Computed values

| formula | symmetry | case | functional | remark | result | experimental value |
|---|---|---|---|---|---|---|
| cubic CoInMn2 | F-43m | - | r²SCAN | doubtful | DOS near EF (about ±0.4 eV) 0.439 states/eV per atom; spin polarization near the Fermi level 20.47 %; largest single-site spin moment (m_max) 3.878 μ_B | - |
| C38-type manganese aluminum germanide | - | - | PBEsol | - | net magnetization 0.6 μB/atom | saturation moment per atom = 0.567 μB (Cu2Sb type, spontaneous moment) |
| rhombohedral O4V2Zn | R3m | - | HSE06 | doubtful | calculated widest gap in the density of states around EF 2.194 eV | - |
| ordered Sc0.2In0.8N | - | thin film exposing the (100) face, parent-cubic {310} orientation, with a thickness of about 7 Å | LDA | - | calculated Eg 0.0 eV | - |
| monoclinic Al4As4CdSe | Cm | - | PBEsol | doubtful | electron effective mass m* 0.16 m0 | - |
| triclinic ordered FeGe4As1.5P2.5 | P1 | - | PBEsol | - | mean atomic volume 18 Å³/atom | - |
| rock salt indium mononitride | Fm-3m | Pd_In center, x_Pd = 6.25% | r²SCAN | doubtful: a missing or small moment may come from starting with too little spin, or none | calculated widest gap in the density of states around EF 0.437 eV; calculated energy of the lowest unoccupied state relative to the highest occupied state 0.000 eV | undoped InN (P63mc): band gap = 0.7 eV (approximate) |
| tetragonal AgNiPt4(110) surface | P4/mmm | 3.9 Å slab | r²SCAN | - | DOS near EF (about ±0.2 eV) 1.205 states/eV per atom; spin polarization near the Fermi level -30.62 %; largest single-site spin moment (m_max) 1.045 μ_B | - |
| post-perovskite magnesium metagermanate | - | Ta_Mg center, 1 in every 6 substituted | r²SCAN | - | net μ_spin per cell 0.999 μ_B; largest single-site spin moment (m_max) 0.275 μ_B | - |
| orthorhombic CY3 | Immm | Zr_Y center (site 1 of 2), 1 in every 27 substituted | r2SCAN+SOC | doubtful: it includes the strain energy of another functional's geometry | energy of substitution -0.1 eV | - |
| CuHfPt2 | - | thin film exposing the (100) face, ~8 Å thick ({110} of the parent tetragonal lattice), outermost Cu replaced by Zn | HSE06 | - | work function 4.5 eV | - |
| Hf2Zr2Se4Te3S | Cm | - | vdW-DF-cx | - | mean atomic volume 26 Å³/atom | - |
| rhombohedral CSi6 | R3m | Ge_C center (site 1 of 2), 1 in every 8 substituted | GFN1-xTB (tight binding) | - | DOS near EF (about ±0.4 eV) 0.101 states/eV per atom | - |
| tetragonal Cu3SbSe4 | I-42m | - | MS-B86bl | - | DOS near EF (about ±0.4 eV) 0.342 states/eV per atom | - |
| TiMoSe4 | C2/m | - | r2SCAN+rVV10 | - | DOS near EF (about ±0.4 eV) 0.552 states/eV per atom | - |
| monoclinic O8Ti3W | P2/m | - | vdW-DF2 | - | DOS near EF (about ±0.4 eV) 0.483 states/eV per atom | - |